r2SCAN+U run on RaWF₆ in C2/m, No. 12 finished: 5d orbital population per W atom (occupied states) = 3.3, occupied W 5d band center relative to the valence band maximum = -3.90 eV, 2p orbital population per F atom (occupied states) = 5.6, occupied F 2p band center relative to the valence band maximum = -4.84 eV
r2SCAN+rVV10 shifted to the HSE06 gap run on SnH₆C₂OSF₂ in P-1, No. 2 finished: direct-transition absorption onset at α = 1 × 10⁴ cm⁻¹ = 5.49 eV, calculated absorption onset relative to the band gap = 0.40 eV, direct-transition absorption onset at α = 10 × 10⁴ cm⁻¹ = 5.63 eV, direct absorption coefficient at 589 nm = 0.00 per μm, ideal solar cell efficiency η (thickness L = 0.5 μm, direct absorption) = 0.0 %
DFT (r2SCAN) run on Y3Al4 in Immm finished: volume per atom = 23.1 Å^3/atom
DFT (r2SCAN) run on Sc₃PtAl₃Ge₂ in P-62m, No. 189 finished: resistivity–mean free path product along the worst axis = 25.3 ×10⁻¹⁶ Ω m²
DFT (r2SCAN) run on Hf₃FeRu₂ in P4/mmm, No. 123 finished: density of states at the Fermi energy including spin-orbit interaction = 0.24 per eV per atom, spin-orbit-corrected cohesive energy E_coh = 6.44 eV atom⁻¹
DFT (r2SCAN) run on YNi₃Ge₂ in C2/m, No. 12 finished: average partial charge on yttrium by Bader partitioning = 1.73 e, average partial charge on nickel by Bader partitioning = -0.30 e, average partial charge on germanium by Bader partitioning = -0.41 e
DFT (r2SCAN) run on ZrCrP in P4/nmm, No. 129 finished: real permittivity ε′ at 633 nm = 3.7, ε″(633 nm) = 20
r2SCAN+U run on Bi₂MnSnO₆ in R3, No. 146 finished: average partial charge on bismuth by Bader partitioning = 1.92 e, average partial charge on manganese by Bader partitioning = 1.55 e, average partial charge on tin by Bader partitioning = 2.51 e, average partial charge on oxygen by Bader partitioning = -1.32 e